* Fr₃CuAg₂Sb₂ [No. 12]: PET-MAD-S 1.6 (machine-learned potential) elastic-constant Debye temperature T_D 92.58 K
* Sc₂PtPd [No. 225], (110) slab, d_slab = 9.2 Å: HSE06 (remark: doubtful: it includes the strain energy of another functional's geometry) surface energy 1.25 J/m^2
* Ti₁₂InSn₃ [No. 47], neutral vacancy on the Ti sublattice (V_Ti) (site 1 of 5), 32-atom host supercell, chemical potentials taken from the elemental phases: PBEsol E_f 1.83 eV
* MnRuIrGe [No. 216], (110) slab, d_slab = 8.5 Å: PBEsol electronic DOS in a window of about ±0.2 eV centered on the Fermi energy 0.659 states/eV per atom, spin polarisation in the vicinity of the Fermi level 36.70 %, largest local spin magnetic moment μ_spin 3.677 μ_B
* GeP [No. 166], freestanding sheet, number of layers: 3: r2SCAN ionisation energy 5.13 eV
* double perovskite Sr₂AlTaO₆, Gd dopant on a Ta site (Gd_Ta), sublattice concentration 1/4: PBEsol+SOC total magnetization of the cell 4.971 μ_B, largest local spin magnetic moment μ_spin 6.411 μ_B, largest single-atom μ_orb (magnitude) 0.118 μ_B
* YAgSe₂ [No. 113], (100) slab, d_slab = 9.9 Å: HSE06 surface energy 0.48 J/m^2
* ZnGa₂Se₄ [No. 227]: HSE06 formation energy -0.63 eV/atom
* AgCu₂I₄ [No. 82]: r2SCAN+rVV10 electronic DOS in a window of about ±0.4 eV centered on the Fermi energy 0.712 states/eV per atom
* Ge₆SnSe₈ [No. 148], freestanding sheet, 1 ML: HSE06 ionisation energy 5.89 eV
* Ti4MoBi [C2/m], Sb substituting for Bi, 1 in 6: r2SCAN a 10.20 Å, b 3.460 Å, unit cell dimension c 6.333 Å, average distance from the dopant site to its 14 nearest neighbors 3.053 Å, change in cell volume per atom -0.564 %
* SrSnS₂ [No. 11], (110) slab, d_slab = 8.8 Å: PBEsol ionisation energy 3.69 eV
* ScSb₃Se₄TeS [No. 6]: rev-vdW-DF2 volume per atom 27.2 Å³ per atom
* TiIrAu, slab model of the (100) surface, slab thickness of about 13 Å, indexed in the ordered cell, Au atoms nearest the surface replaced with Cu: PBEsol WF 4.68 eV
* TaAs [P63/mmc], (10-10) surface, 11.6 Å film: r2SCAN+SOC (remark: doubtful: it includes the strain energy of another functional's geometry) surface energy 1.57 J/m^2
* CsCdBiBr₆ [No. 149]: PET-OMAD-S (machine-learned potential) formation energy -1.16 eV/atom